Crystal & Space group & Method & Result \\
\hline
Mg3RhGa4 & C2/m & r²SCAN & mean Bader basin volume (Mg) 7.3 Å³; mean Bader basin volume (Rh) 25.0 Å³; mean Bader basin volume (Ga) 24.4 Å³ \\
magnesium indium selenide (MgIn$_{2}$Se$_{4}$) & P-1, #2 & r2SCAN+rVV10 & mean Bader basin volume (Mg) 6.5 Å³; mean Bader basin volume (In) 19.8 Å³; mean Bader basin volume (Se) 36.2 Å³ \\
Na$_{2}$Sn(PO$_{4}$)$_{2}$ & P-3, #147 & r²SCAN & mean Bader basin volume (Na) 9.3 Å³; mean Bader basin volume (Sn) 9.5 Å³; mean Bader basin volume (P) 2.8 Å³; mean Bader basin volume (O) 16.2 Å³ \\
Mg$_{8}$ZnN$_{6}$ & P6$_{3}$/mcm, #193 & r²SCAN & mean Bader basin volume (Mg) 5.4 Å³; mean Bader basin volume (Zn) 12.2 Å³; mean Bader basin volume (N) 21.8 Å³ \\